DFT results

PET-OMat-S (machine-learned potential) run on U2CoPtGe in Pmc21, #26 finished: bulk modulus K = 143 GPa
PBEsol run on K3ClBr2 in P-3m1 finished: bulk modulus K = 16 GPa
r2SCAN+D3(BJ) run on RhSeSO8 in Cm (remark: doubtful: it relaxed to a cell whose proportions differ from the given one's by over 8%) finished: R(589 nm) = 10.91 %, optical constant n at 589 nm = 1.972, imaginary refractive index (589 nm) = 0.147, optical constant n at 193 nm = 1.595, imaginary refractive index (193 nm) = 0.954
PBEsol run on Co5Al4 in I4/mmm, #139, under biaxial strain of -4.5% in the (001) plane, other dimensions fixed finished: strain energy = 62.59 meV per atom, mean in-plane normal stress in the tension-positive convention = -21.05 GPa
LDA run on BeMnS2 in I-42d (remark: doubtful) finished: electron effective mass = 2.86 m_e
MS1 run on KSbSe2 in P4/mbm, #127 finished: density of states within about 0.2 eV of the Fermi energy = 0.686 states/eV per atom
HSE06 run on CrGa12 in Im-3, #204 finished: calculated band-gap energy = 0.0 eV
PBEsol run on BaSr3S4 in P4/mmm, #123 finished: calculated minimum direct energy gap = 2.132 eV